DFT results

According to vdW-DF2, the (100) surface of Ga2BN3 in Imm2 (4.4 Å film) has an electron affinity of 4.63 eV. At the HSE level, Al_Mo (site 3 of 3) in a sheet of Mo3 S2 Se8 W2 (1 out of 6) (remark: doubtful: the run may have ended in a false, metastable or unconverged electronic or spin state) shows an electron affinity of 5.25 eV.